Simulation summary

According to r²SCAN+rVV10, AuBiGe (No. 5) has an ε″ (interband, 3 eV) of 18 and an ε″ (interband, 5 eV) of 6.6.
At the r²SCAN level, Cu₃InLa₃ (No. 63) shows an In 5s orbital occupancy per atom of 1.2, a centroid of the occupied In 5s PDOS (EF = 0) of -5.65 eV, an In 5p orbital occupancy per atom of 2.5 and a centroid of the occupied In 5p PDOS (EF = 0) of -1.74 eV.
According to r²SCAN, Ca₈Pt₂Sn (No. 12) has a real dielectric function ε1(633 nm) of -3.7 and an absorptive part ε2 of the complex permittivity for 633 nm light of 13.
According to r²SCAN, CaGe₂La₃ (No. 26) has a plasma frequency ωp of 1.16 eV, a root-mean-square Fermi velocity of 1.82 ×10⁵ m/s, a figure of merit ρ0λ of 74.2 ×10⁻¹⁶ Ω m², a minimum plasma frequency of 0.92 eV, a Drude plasma energy (maximum over directions) of 1.26 eV and a product of bulk resistivity and mean free path (ρ0λ) along the optimal axis of 61.8 ×10⁻¹⁶ Ω m².